Task: estimate the TASK result for trigonal indium gallium sulfide InGaS₂ in P3m1.
Answer: effective mass of electrons 0.27 m₀